First-principles data

InAs (F-43m), [110] compression with full transverse and shear relaxation; r2SCAN; tensile modulus at low strain: 78 GPa